Simulation summary

Compound & Symmetry & Case & lab value & Theory & Remark & Result \\
\hline
KSmSe2 & R-3m & at 0.5 GPa & - & SCAN+rVV10 & - & density of states within about 0.2 eV of the Fermi energy 0.582 states/eV per atom; mean carrier speed at the Fermi energy 0.874 10⁵ m/s; spin polarization around the Fermi energy 99.99 %; maximum spin magnetic moment on a single atom 5.087 μB \\
Sn$_6$STe$_5$ & P$\bar{3}$m1, no. 164 & at 3 GPa & - & SG4 & - & lowest ω$_{opt}$(Γ) (< 0 if imaginary) 39.26 cm-1 \\
TiMgO$_3$ & Cmc2$_1$, no. 36 & - & TiMgO3 (geikielite, R-3): band gap = 3.7 eV & HSE12 & - & theoretical VBM–CBM gap 4.6 eV \\
OsNbP & F$\bar{4}$3m, no. 216 & - & - & PET-OMat-S (machine-learned potential) & - & mean atomic volume 17 Å3/atom \\
ZnHgSSe & Cc & - & - & r²SCAN+D3(BJ) & - & electron band mass 0.08 m0 \\
Nb10CoIr & C2/m & - & - & DFT (r2SCAN) & - & Ir–neighbour distance averaged over the 8 closest atoms 2.783 Å; Co–neighbour distance averaged over the 8 closest atoms 2.776 Å \\
Ga$_2$AlCo$_9$ & Immm, no. 71 & - & - & DFT (r2SCAN) & - & total magnetic moment per atom 1.2 μB/atom \\
fluorite ThO$_2$ & - & -0.75% uniaxial strain along [111] & unstrained ThO2 (Fm-3m): band gap = 5.75 eV & DFT-PBEsol & - & theoretical E$_g$^dir 4.501 eV \\
Al$_6$AsPS$_4$ & C2/m, no. 12 & - & - & DFT-PBEsol & without LO-TO splitting & maximum zone-center phonon frequency (no LO-TO splitting) 356 cm-1 \\
LaCeIr2Ga6 & Amm2 & +1% biaxial strain in the (001) plane & - & PBEsol+SOC & - & theoretical VBM–CBM gap 0.0 eV \\
SnHf$_4$S$_6$Se$_4$ & P3m1, no. 156 & - & - & HSEsol & - & theoretical E$_g$^dir 2.017 eV \\
CdAg$_2$GeTe$_4$ & I$\bar{4}$, no. 82 & - & - & DFT (r2SCAN) & - & theoretical E$_g$^dir 0.348 eV \\
Hg3AsClI2 & Pm & - & - & PBEsol+SOC & - & bulk modulus K 13 GPa \\
KNa2MgH5 & Immm & - & - & DFT-PBEsol & - & lowest ω$_{opt}$(Γ) (< 0 if imaginary) 105.8 cm-1; average high-frequency dielectric constant 3.314; orientationally averaged refractive index in the long-wavelength limit 1.820 \\
Sr$_2$P$_2$O$_7$ & C2/m, no. 12 & - & - & DFT-PBEsol & - & hole effective mass (harmonic mean over directions) 2.675 m0; Voigt–Reuss–Hill shear modulus 25.52 GPa; Hill Young's modulus E$_H$ 69.35 GPa; isotropic Poisson ratio (VRH) 0.358; longitudinal sound velocity v$_l$ (polycrystalline) 5.675 km/s \\
Mg$_3$S$_2$Se & Immm, no. 71 & - & - & evGW0@r²SCAN & - & theoretical E$_g$^dir 3.921 eV \\
ZnCaSrAs$_2$ & Cmc2$_1$, no. 36 & -0.8% biaxial strain in the (100) plane & - & hybrid DFT (HSE06) & - & lowest ω$_{opt}$(Γ) (< 0 if imaginary) 78.15 cm-1 \\
La$_3$Se$_2$SF$_3$ & R32, no. 155 & - & - & DFT (r2SCAN) & - & ΔH$_f$ -3.4 eV/atom \\
CdHgZnTe3 & P3m1 & - & - & DFT (r2SCAN) & - & ΔH$_f$ -0.4 eV/atom \\
AlInPAs & R3m, no. 160 & -0.5% biaxial strain in the (0001) plane & - & hybrid DFT (HSE06) & - & theoretical E$_g$^dir 2.093 eV \\
CaSrBa$_2$Te$_4$ & I4/mmm, no. 139 & - & - & WC & - & hole effective mass (harmonic mean over directions) 0.351 m0 \\
Cd2SnHgS2Te2 & Cm & - & - & BEEF-vdW & - & density of states within about 0.4 eV of the Fermi energy 0.146 states/eV per atom \\
In3SbTe2 & P-3m1 & - & - & DFT-PBEsol & - & ΔH$_f$ -0.2 eV/atom \\
CaSr$_2$BaS$_4$ & P2/m, no. 10 & - & - & PET-MAD-S 1.6+D3(BJ) (machine-learned potential) & without LO-TO splitting & maximum zone-center phonon frequency (no LO-TO splitting) 270 cm-1 \\